WOCl4 + SiH4 → W(SiH3)(OH)Cl4 (addition, gas phase) by ωB97X-D3(BJ) (remark: a species has a lower, rearranged form) → product H-Si distance for the bond that was broken 4.30 Å, H-Si Mayer BO (cleaved bond, product) 0.00, interatomic distance R(W-Si) of the newly created bond in the product 2.53 Å, Mayer bond order of the new W-Si bond in the product 0.84, interatomic distance R(H-O) of the newly created bond in the product 0.98 Å, Mayer bond order of the new H-O bond in the product 0.91
monoclinic HfO2, substitutional titanium on the hafnium site adjacent to an oxygen-site vacancy (TiHf–VO), charge -1, spin 1/2, on the O site with 3 Hf at a mean 2.08 Å, about C1 symmetry, nucleus: Hf with 6 O at 2.03 to 2.27 Å, 3.31 Å from the atom with the most spin by HSE06 hybrid DFT (remark: hardly checked against measurements for such a metal; the isotropic part lacks core polarization) → smallest-magnitude principal value of the ¹⁷⁷Hf hyperfine tensor -34.3 MHz, ¹⁷⁷Hf principal hyperfine coupling constant (middle by magnitude) -36.7 MHz, largest-magnitude principal value of the ¹⁷⁷Hf hyperfine tensor -40.8 MHz